Formula  Space group  Method  Remark  Energy of mixing from LiBiS and LiBiSe in the P21/m structure [meV/atom]
Li₂Bi₂SeS  Pm, No. 6  BLYP  doubtful: it includes the strain energy of another functional's geometry  2.764